Computed values

Task: estimate the r2SCAN on HSE06 geometries result for the complex formed by a lithium-on-aluminum substitution and a scandium-on-aluminum substitution in wurtzite AlN (charge +1, spin 3/2, about Cs symmetry, nucleus: N with 3 Al at 1.91 to 1.94 Å and 1 Li at 2.11 Å, with the most spin) (remark: in a test radical the isotropic part was over 25% off the all-electron value).
Answer: isotropic hyperfine parameter A_iso of ¹⁴N 13.0 MHz and axial part b of the ¹⁴N hyperfine interaction (A∥ = a_iso + 2b) 10.5 MHz

Task: estimate the optB86b-vdW on r2SCAN geometries result for Nb on Hf's site in HfC [Fm-3m] (rich limits set by the pure elements or spontaneous vacancies, ignoring other compounds) (remark: not checked against measurements).
Answer: defect formation energy of dissolved Nb, Hf-rich chemical potentials, bulk Nb reference -0.09 eV and defect formation energy of dissolved Nb, C-rich chemical potentials, bulk Nb reference -1.51 eV

Q: What does r2SCAN give for Sn at the coincidence interface of Ru(0001) with O-terminated α-quartz SiO2(0001) (one solute atom per 0.82 nm², matched at 13:4 surface cells, rotated by 13.9°, SiO2 strained by -0.9% and -0.9%) (remark: this method missed its lab check; an idealized interface, with no sites tried inside the SiO2; the fracture surfaces are metastable; the bare oxygen-rich face may have a lower form)?
A: The free-surface minus interface segregation energy per solute atom (Rice-Wang, negative = embrittling), with the solute on the Ru fracture surface is -1.09 eV and the change in work of separation per unit area (solute on the Ru fracture surface) is -0.21 J/m².

Q: What does r2SCAN give for the complex formed by a silicon-on-gallium substitution and a gallium-site vacancy in wurtzite GaN (net spin 1 μB at charge +1 and 2 μB at charge 0) (remark: the spin is unsure; may be a broken-symmetry spin state; this method missed its lab check)?
A: The ε(+1/0) − Ev is 0.38 eV and the Ec − ε(+1/0) is 1.98 eV.

Task: estimate the transition-state theory with Eckart tunneling on PW6B95-D3(BJ)//ωB97X-D3(BJ) result for the gas-phase ligand exchange B(CH2CH3)(CH3)2 + Zn(C2H5)2 → B(CH2CH3)2(CH3) + Zn(C2H5)(CH3) (remark: not checked against measurements).
Answer: log10 rate constant (cm3 molecule-1 s-1, 100 °C, high-P limit) -19.0, log10 rate constant (cm3 molecule-1 s-1, 200 °C, high-P limit) -18.5, log10 rate constant (cm3 molecule-1 s-1, 300 °C, high-P limit) -18.1 and log10 rate constant (cm3 molecule-1 s-1, 400 °C, high-P limit) -17.8

Q: What does HISS give for H_i in a-In-Mg-Zn-O (In:Mg:Zn = 3:1:2) (remark: a learned potential made the glass; not checked against measurements; in r2SCAN it would probably ionise first at some sites)?
A: The SD over sites of the lowest one-hop barrier, H moving among the metal atoms, q = -1 is 0.42 eV.

Q: What does r2SCAN on HSE06 geometries give for the complex formed by an indium-on-hafnium substitution and a sulfur-on-oxygen substitution in monoclinic HfO2 [No. 14] (charge 0, spin 1/2, on the O site with 3 Hf at a mean 2.08 Å, about C1 symmetry) (remark: this charge is never the stable one)?
A: The summed spin population Σρ(Hf) is 0.02 electrons, the summed spin population Σρ(In) is 0.01 electrons, the summed spin population Σρ(O) is 0.51 electrons and the summed spin population Σρ(S) is 0.46 electrons.

Task: estimate the RPBE on r2SCAN geometries result for silver diffusion via vacancies in N3 Nb4 [No. 139] (on Nb's site, paired with a vacancy of Nb, rich limits set by the pure elements or spontaneous vacancies, ignoring other compounds) (remark: the same calculation in r2SCAN missed its lab check; diffusion in real samples may be far faster).
Answer: Ea for diffusion, equilibrium cv, Nb-rich 4.42 eV and Ea for diffusion, equilibrium cv, N-rich 3.04 eV

Q: What does r2SCAN give for an In atom (bonded to 6 O; 3.98 Å from the defect) at an O vacancy with one H 3.6 Å away (charge -1; as H on metal; the missing O was bonded to 1 Ga and 3 Zn; the metals nearest to the vacant site are Zn at 1.2 Å, Ga at 1.6 Å, Zn at 2.4 Å, Ga at 3.0 Å and Ga at 3.5 Å) in amorphous oxide with a metal composition of In:Ga:Zn = 1:3:2 (remark: not checked against measurements; a learned potential made the glass; metals trap two of the electrons, and in HSE06 such forms are almost never as stable as charge +1; without the cell's charged background, about 0.2 eV higher per unit of positive charge; with the core hole its sign may differ)?
A: The initial-state In 1s core-level binding energy shift relative to the In average in the defect-free film is 0.57 eV and the change in the atom's initial-state In 1s binding energy on introducing the defect is 0.11 eV.

Task: estimate the LAK on r2SCAN geometries result for Ti-substituted 3C-SiC (F-43m) at a doping level of 3.0×10²¹ atoms/cm³ (6.25% of Si lattice positions) (periodic array of neutral dopants, at the undoped r2SCAN lattice, no spin-orbit coupling) (remark: not checked against measurements).
Answer: number of free charge carriers in the host bands per impurity atom 0.00

Q: What does r2SCAN+rVV10 give for zinc blende AlN with Zn on 4.17% of the cation sites and Sn on 4.17% of the cation sites (stress-free, one quasi-random Al44Zn2Sn2N48 cell)?
A: The crystal volume per cation-sublattice site is 21.25 Å3.

Q: What does RPBE-D3//r2SCAN+rVV10 give for hydroxylated bixbyite In2O3(111) (3.4 bridging OH per nm²) with adsorbed GeH4 (coverage 0.56 per nm², intact) (remark: not checked against measurements)?
A: The ΔE_ads (negative means binding) is -0.26 eV.

Task: estimate the transition-state theory on PBE0-D3(BJ) on r2SCAN+rVV10 geometries result for one CO2 molecule in vitreous GeSe2 (remark: not checked against measurements; a learned potential made the glass; may hold only below about 10^5 Pa; uncertain by an order of magnitude or more; a real film may be far more permeable; in some cells counted from a lower form of the glass, or the top is approximate, as no saddle converged).
Answer: common logarithm of the infinite-dilution permeability in mol m⁻¹ s⁻¹ Pa⁻¹ at T = 25 °C (median of 5 supercells) -22.3

Q: What does HSE06 on r2SCAN geometries give for an O atom (bonded to 2 Ga and 1 Zn; 3.90 Å from the defect) at interstitial H (charge -1; as H on metal; nearest metals Zn at 1.7 Å, In at 1.9 Å, Zn at 2.5 Å, Ga at 2.9 Å and In at 3.2 Å) in amorphous oxide with a metal composition of In:Ga:Zn = 5:1:3 (remark: such values missed their lab check; a learned potential made the glass; usually not the lowest form at this charge)?
A: The nuclear quadrupole coupling constant C_Q of ¹⁷O is 3.43 MHz.

Task: estimate the r2SCAN ΔSCF on r2SCAN+rVV10 geometries result for a Cl atom (bonded to Ga, and to Rh of the surface; one of 2 alike) of intact adsorbed GaCl3 on pristine Rh(111) (coverage 1.01 per nm²) (remark: its lab check passed, but had no case like this; at best metastable, as a reacted form is lower).
Answer: Cl 2p3/2 core-level binding energy relative to EF (calibrated against one experimental peak) 198.07 eV

Task: estimate the rev-vdW-DF2 result for CH3CH(CH3)OH(ads) → CH3C(CH3)OH(ads) + H(ads) on Mo(110) at a PhEt precoverage of 1.7 nm⁻² (1.75 nm² cell, PhEt: ethylbenzene) (remark: this method missed its lab check on clean surfaces' barriers; the search may have missed a lower arrangement of the layer).
Answer: activation energy from the adsorbed reactant 0.99 eV

Task: estimate the r2SCAN+rVV10//rev-vdW-DF2 result for the reaction Al(CH3CH(CH2)CH3)(hfac)* → Al(CH3CH(CH2)CH3)* + hfac* on Al/Cu-terminated θ-CuAl2(101) (hfac: hexafluoroacetylacetonate) (remark: this method puts whole depositions too far uphill; the surface itself rearranges).
Answer: reaction energy relative to isolated adsorbed species, without coadsorbate interactions 0.83 eV

Task: estimate the RPBE result for an isolated Ag adatom on Ir(111) under 3% biaxial compressive strain (remark: the same calculation in r2SCAN+rVV10 missed its lab check on metal adatoms).
Answer: ΔE_ads from the free atom (negative = exothermic) -1.979 eV

Task: estimate the r2SCAN result for an O atom (bonded to 2 Ga and 1 Zn; 2.89 Å from the defect) at interstitial H (charge +1; as a hydroxyl; nearest metals Ga at 2.5 Å, Zn at 2.6 Å, Ga at 3.2 Å, Zn at 3.3 Å and Ga at 3.3 Å) in amorphous Ga-Zn mixed oxide with a molar Ga-to-Zn ratio of 2:1 (remark: such values missed their lab check; a learned potential made the glass; includes a lasting rearrangement of the glass; the sign means little, as η is near 1).
Answer: nuclear quadrupole coupling constant C_Q of ¹⁷O 4.85 MHz and electric field gradient asymmetry parameter 0.96

Q: What does transition-state theory on r2SCAN+rVV10 give for the reaction Si-CH3 + HBr → Si-Br + CH4 of one molecule with one Si-CH3 bond in organosilicate glass (SiCOH) with one methyl group to three Si (modelled as Si30C10O55H30) (at one 1.83 Å bond picked for a low transition state, with the attacked Si bonded to 3 O and 1 C, and the leaving C to 3 H and 1 Si at angles of 110°, 110° and 112° to the bond) (remark: not checked against measurements; the glass is a bond-switching model; may be several orders of magnitude too high; no tunnelling or back reaction)?
A: The common logarithm of the rate constant in s⁻¹ at T = 25 °C, given a molecule neighboring the bond is -15.2 and the log10 of the reaction rate per bond in s⁻¹ at 25 °C, in equilibrium with the gas at 1 bar is -19.3.

Q: What does DD-RSH-CAM give for interstitial manganese in zinc-blende GaP?
A: The minimum Mn–P interatomic distance in charge state +2 is 2.42 Å, the minimum Mn–P interatomic distance in charge state +1 is 2.36 Å and the minimum Mn–P interatomic distance in charge state 0 is 2.37 Å.

Q: What does LAK on r2SCAN geometries give for an O atom (bonded to 1 Ga and 2 Zn at 1.82 to 2.05 Å) in amorphous Ga-Zn mixed oxide with a molar Ga-to-Zn ratio of 1:5 (defect-free, quenched sample 5) (remark: such values missed their lab check; a learned potential made the glass)?
A: The nuclear quadrupole coupling constant C_Q of ¹⁷O is 5.11 MHz.

Task: estimate the transition-state theory with Eckart tunneling on r2SCAN-D4//ωB97X-D3(BJ) (ωB97X-V for some structures) result for the gas-phase reaction WCl5 + cyclo[OSiH2OSiH2OSiH2OSiH2] → W(OSiH2OSiH2OSiH2OSiH2Cl)Cl4 (second reactant: a molecular model of a siloxane ring of four Si; surface modeled: silica) (remark: not checked against measurements; strong spin-orbit coupling is left out).
Answer: log10 rate constant (cm3 molecule-1 s-1, 100 °C, high-P limit) -21.2, log10 rate constant (cm3 molecule-1 s-1, 200 °C, high-P limit) -20.1, log10 rate constant (cm3 molecule-1 s-1, 300 °C, high-P limit) -19.3 and log10 rate constant (cm3 molecule-1 s-1, 400 °C, high-P limit) -18.7

Task: estimate the r2SCAN result for an O atom (bonded to 3 Ga; 3.32 Å from the defect) at interstitial H (charge +1; as a hydroxyl; nearest metals Ga at 2.4 Å, Ga at 2.5 Å, Ga at 2.6 Å, In at 2.8 Å and Ga at 2.8 Å) in amorphous In-Ga mixed oxide with a molar In-to-Ga ratio of 1:5 (remark: not checked against measurements; a learned potential made the glass; without the cell's charged background, about 0.2 eV higher per unit of positive charge; with the core hole its sign may differ).
Answer: initial-state O 1s core-level binding energy shift relative to the O average in the defect-free film 0.98 eV and change in the atom's initial-state O 1s binding energy on introducing the defect 0.12 eV

Task: estimate the ωB97X-D3(BJ) result for the reactant complex of the gas-phase abstraction Rh(Me-amd)(CO)2 + Cl → Rh(CH3NC(CH2)NCH3)(CO)2 + HCl (doublet; Me-amd: N,N'-dimethylacetamidinate).
Answer: r_C–H (bond cleaved in the reaction) 1.10 Å, C-H Mayer bond order (bond broken by the reaction) 0.93, r(Cl–H) for the bond made in the reaction 3.33 Å and Mayer bond order of the new Cl–H bond made by the reaction 0.00

Task: estimate the harmonic transition-state theory on RPBE//rev-vdW-DF2 result for the loss of one H atom from adsorbed SiH4 to the Si/Ti-terminated Ti5Si3(0001) surface, leaving SiH3* and H* (remark: the program warned about an electronic state; it probably has a faster way to split).
Answer: log10 k_fwd (s⁻¹) at 200 °C 8.4, log10 k_fwd (s⁻¹) at 300 °C 9.2, log10 k_fwd (s⁻¹) at 400 °C 9.8, log10 of the site-normalized backward rate constant in s⁻¹ at unit coverages, 300 °C 0.5 and log10 of the reactive sticking probability at 300 °C 0.0

Task: estimate the HSE06-D3//r2SCAN+rVV10 result for CHF3 on pristine cubic (bixbyite) Y2O3(111) (coverage 0.52 per nm², intact) (remark: not checked against measurements).
Answer: ΔE_ads (negative means binding) -0.67 eV

Q: What does r2SCAN + one-dimensional multiphonon theory with HSE06 coupling give for a zinc-site vacancy in cubic ZnSe (net spin 1 μB at charge +1 and 0 μB at charge 0) (remark: the same atoms are lower as another defect; the spin is unsure; one charge would lose its carrier to a band; depends on the cell's size; such values missed their lab check badly, and real capture can be far faster)?
A: The direct NMP hole capture cross section, 300 K, charge state 0 is 2.3e-15 cm².

Q: What does LDA give for rock-salt-structured CaO with Ca-site Mg substitution (2 in 16 f.u.) (one quasi-random cell, stress-free, space group Fmmm, pseudocubic axes a ≤ b ≤ c) (remark: not checked against measurements)?
A: The cell length a is 4.649 Å, the lattice parameter b is 4.650 Å, the lattice parameter c is 4.650 Å, the cell volume per formula unit is 25.13 Å3 and the largest deviation of α, β or γ from 90° is 0.1 deg.

Task: estimate the HSE06 result for a boron-on-oxygen substitution in cubic La2O3 (remark: r2SCAN misplaces the host's 4f levels; an unsure finite-size correction; the host's gap may be too narrow).
Answer: ε(+5/+4) − Ev 2.54 eV and Ec − ε(+5/+4) 2.40 eV

Task: estimate the HSE06 result for a niobium-on-gallium substitution in cubic GaSb.
Answer: minimum Nb–Sb interatomic distance in charge state 0 2.70 Å and Nb displacement from the ideal lattice site, charge state 0 0.12 Å

Task: estimate the PBEsol result for a periodic anatase TiO2/HfO2 (100) heterostructure (2 and 1 cation planes in turn, stress-free, space group Imma, the ideal anatase cell's axes) (remark: the same calculation in PBEsol on the r2SCAN+rVV10 structure missed its lab check; functionals give different space groups).
Answer: optical relative permittivity parallel to a 6.01, high-frequency dielectric constant along b 5.79 and ε∞ along c 5.54